Calculated properties

We ran HSE06 on BaPt2Zn2 (space group I4/mmm) and found that its lowest ω_opt(Γ) (< 0 if imaginary) is 65.17 1/cm.